Simulation summary

At the DFT (r2SCAN) level, Pt3TiSiGe (P-6m2) shows a formation energy of -0.39 eV atom⁻¹.

According to r2SCAN+rVV10, Al2Cu6Ni3Ir (P3m1) has a formation energy of -0.11 eV atom⁻¹.

According to DFT (r2SCAN), Ni5Fe2W (I4/mmm) has a polycrystalline shear wave velocity of 2.994 km/s and a θD from the mean sound velocity of 442.5 K.

According to DFT (r2SCAN), Hg2Be2S3Te (Cm) has a computed bandgap energy of 0.97 eV.